[harmonic transition-state theory on optB88-vdW//rev-vdW-DF2] reaction CH2NH* → CH2* + NH* on Si/Ti-terminated C54-TiSi2(131) (axes a < b < c) (remark: the same calculation in rev-vdW-DF2 missed its lab check on barriers): log10 of the forward rate constant in s⁻¹ (200 °C) = 3.4, log10 of the forward rate constant in s⁻¹ (300 °C) = 5.3, log10 of the forward rate constant in s⁻¹ (400 °C) = 6.7, log10 of the backward rate constant in s⁻¹ (300 °C, per site at unit coverages) = -5.5, log10 of the reaction probability per collision from the gas (300 °C) = 0.0